{"formula": "amorphous In-Ga-Zn-O (In:Ga:Zn = 2:1:2)", "case": "O atom (bonded to 1 In and 3 Zn; 3.47 Å from the defect) at interstitial H (charge -1; as a hydroxyl; nearest metals Zn at 2.5 Å, In at 2.6 Å, Ga at 2.6 Å, Zn at 2.6 Å and Zn at 2.7 Å)", "xc": "r²SCAN", "remark": "not checked against measurements; a learned potential made the glass; it may ionize in a larger cell; metals trap two of the electrons, and in HSE06 such forms are almost never as stable as charge +1; without the cell's charged background, about 0.2 eV higher per unit of positive charge; with the core hole its sign may differ", "initial-state contribution to the O 1s binding energy shift from the average over O atoms in the defect-free film [eV]": -0.37, "defect-induced initial-state shift in the O 1s binding energy of the same atom [eV]": 0.14}
{"formula": "amorphous In-Ga-Zn oxide (In:Ga:Zn = 2:1:1)", "case": "O atom (bonded to 2 In and 1 Ga; 3.05 Å from the defect) at interstitial H (charge -1; as H on metal; nearest metals In at 1.7 Å, Zn at 2.3 Å, Ga at 3.0 Å, In at 3.4 Å and In at 3.4 Å)", "xc": "r²SCAN", "remark": "not checked against measurements; a learned potential made the glass; usually not the lowest form at this charge; without the cell's charged background, about 0.2 eV higher per unit of positive charge; with the core hole its sign may differ", "initial-state contribution to the O 1s binding energy shift from the average over O atoms in the defect-free film [eV]": -0.29, "defect-induced initial-state shift in the O 1s binding energy of the same atom [eV]": -0.10}
{"formula": "reduced-density amorphous InGaZnO4 (ρ = 4.75 g cm⁻³)", "case": "O atom (bonded to 2 In and 1 Ga; 3.40 Å from the defect) at an O vacancy (charge 0; the missing O was bonded to 2 In and 1 Zn; nearest metals Zn at 1.6 Å, In at 1.9 Å, In at 2.5 Å, Ga at 3.0 Å and Ga at 3.5 Å)", "xc": "r²SCAN", "remark": "not checked against measurements; a learned potential made the glass; with the core hole its sign may differ", "initial-state contribution to the O 1s binding energy shift from the average over O atoms in the defect-free film [eV]": -0.14, "defect-induced initial-state shift in the O 1s binding energy of the same atom [eV]": 0.20}
{"formula": "amorphous In-Ga-Zn-O (In:Ga:Zn = 10:1:1)", "case": "O atom (bonded to 3 In; 3.07 Å from the defect) at an O vacancy holding one H (charge +1; as H on metal; the missing O was bonded to 3 In; nearest metals In at 2.1 Å, In at 2.2 Å, In at 2.3 Å, In at 3.5 Å and In at 3.8 Å)", "xc": "r²SCAN", "remark": "not checked against measurements; a learned potential made the glass; without the cell's charged background, about 0.2 eV higher per unit of positive charge; with the core hole its sign may differ", "initial-state contribution to the O 1s binding energy shift from the average over O atoms in the defect-free film [eV]": 0.13, "defect-induced initial-state shift in the O 1s binding energy of the same atom [eV]": 0.11}
{"formula": "amorphous In-Ga-Zn-O (In:Ga:Zn = 4:1:1)", "case": "O atom (bonded to 2 In, 1 Ga and 1 Zn; 3.45 Å from the defect) at an O vacancy (charge 0; the missing O was bonded to 3 In and 1 Zn; nearest metals In at 1.9 Å, In at 2.0 Å, In at 2.4 Å, Zn at 2.7 Å and Ga at 3.6 Å)", "xc": "r²SCAN", "remark": "not checked against measurements; a learned potential made the glass; it may ionize in a larger cell; with the core hole its sign may differ", "initial-state contribution to the O 1s binding energy shift from the average over O atoms in the defect-free film [eV]": 0.36, "defect-induced initial-state shift in the O 1s binding energy of the same atom [eV]": 0.00}
{"formula": "amorphous In2O3", "case": "O atom (bonded to 4 In; 3.89 Å from the defect) at an O vacancy holding one H (charge +1; as H on metal; the missing O was bonded to 4 In; nearest metals In at 2.0 Å, In at 2.1 Å, In at 2.4 Å, In at 2.4 Å and In at 3.7 Å)", "xc": "r²SCAN", "remark": "not checked against measurements; a learned potential made the glass; without the cell's charged background, about 0.2 eV higher per unit of positive charge; with the core hole its sign may differ", "initial-state contribution to the O 1s binding energy shift from the average over O atoms in the defect-free film [eV]": 0.32, "defect-induced initial-state shift in the O 1s binding energy of the same atom [eV]": -0.01}
{"formula": "amorphous In-Ga-Zn-O (In:Ga:Zn = 4:2:3)", "case": "O atom (bonded to 2 In and 2 Zn; 2.76 Å from the defect) at interstitial H (charge -1; as H on metal; nearest metals In at 1.8 Å, Zn at 2.3 Å, In at 2.8 Å, Zn at 3.0 Å and Zn at 3.1 Å)", "xc": "r²SCAN", "remark": "not checked against measurements; a learned potential made the glass; usually not the lowest form at this charge; without the cell's charged background, about 0.2 eV higher per unit of positive charge; with the core hole its sign may differ", "initial-state contribution to the O 1s binding energy shift from the average over O atoms in the defect-free film [eV]": 0.28, "defect-induced initial-state shift in the O 1s binding energy of the same atom [eV]": -0.04}
{"formula": "non-crystalline HfO2 confined between the (001) faces of two TiN electrodes", "case": "model's only O atom bonded to four Hf and one Ti in the amorphous HfO2 in a stack", "xc": "PBEsol on r2SCAN geometries", "remark": "atoms' shifts narrowly missed their lab check; one small model of the interface; the stack has a lower, rebuilt form; the shift's zero is unsure by a few tenths of an eV", "initial-state O 1s binding-energy shift (relative to the mean line 3 to 5.5 Å from the metal in the amorphous HfO2) [eV]": 0.25}
{"formula": "amorphous indium-zinc oxide (1:3 In:Zn)", "case": "O atom (bonded to 1 In and 3 Zn; 2.70 Å from the defect) at interstitial H (charge -1; as a hydroxyl; nearest metals Zn at 2.2 Å, Zn at 2.4 Å, Zn at 2.4 Å, Zn at 2.4 Å and Zn at 2.4 Å)", "xc": "r²SCAN", "remark": "not checked against measurements; a learned potential made the glass; it may ionize in a larger cell; metals trap two of the electrons, and in HSE06 such forms are almost never as stable as charge +1; without the cell's charged background, about 0.2 eV higher per unit of positive charge; with the core hole its sign may differ", "initial-state contribution to the O 1s binding energy shift from the average over O atoms in the defect-free film [eV]": 0.49, "defect-induced initial-state shift in the O 1s binding energy of the same atom [eV]": 0.13}
{"formula": "amorphous In-Ga-Zn-O (In:Ga:Zn = 1:3:2)", "case": "O atom (bonded to 1 In, 1 Ga and 1 Zn; 3.69 Å from the defect) at interstitial H (charge -1; as a hydroxyl; nearest metals Zn at 2.2 Å, Ga at 2.5 Å, Ga at 2.7 Å, In at 2.8 Å and Ga at 3.0 Å)", "xc": "r²SCAN", "remark": "not checked against measurements; a learned potential made the glass; it may ionize in a larger cell; metals trap two of the electrons, and in HSE06 such forms are almost never as stable as charge +1; includes a lasting rearrangement of the glass; without the cell's charged background, about 0.2 eV higher per unit of positive charge; with the core hole its sign may differ", "initial-state contribution to the O 1s binding energy shift from the average over O atoms in the defect-free film [eV]": -0.72, "defect-induced initial-state shift in the O 1s binding energy of the same atom [eV]": -0.08}
{"formula": "amorphous indium-gallium oxide (1:1 In:Ga)", "case": "O atom (bonded to 1 In and 2 Ga; 3.35 Å from the defect) at an O vacancy holding two H (charge +2; as one H on metal and a hydroxyl; the missing O was bonded to 2 In and 1 Ga; nearest metals Ga at 1.9 Å, In at 2.3 Å, In at 2.3 Å, Ga at 3.6 Å and In at 3.7 Å)", "xc": "r²SCAN", "remark": "not checked against measurements; a learned potential made the glass; without the cell's charged background, about 0.2 eV higher per unit of positive charge; with the core hole its sign may differ", "initial-state contribution to the O 1s binding energy shift from the average over O atoms in the defect-free film [eV]": 0.39, "defect-induced initial-state shift in the O 1s binding energy of the same atom [eV]": 0.10}
{"formula": "amorphous In-Ga-Zn-O (In:Ga:Zn = 3:1:1)", "case": "O atom (bonded to 1 In and 2 Ga; 3.03 Å from the defect) at interstitial H (charge +1; as a hydroxyl; nearest metals In at 2.6 Å, In at 2.6 Å, In at 3.0 Å, Ga at 3.2 Å and In at 3.8 Å)", "xc": "r²SCAN", "remark": "not checked against measurements; a learned potential made the glass; without the cell's charged background, about 0.2 eV higher per unit of positive charge; with the core hole its sign may differ", "initial-state contribution to the O 1s binding energy shift from the average over O atoms in the defect-free film [eV]": 0.24, "defect-induced initial-state shift in the O 1s binding energy of the same atom [eV]": 0.05}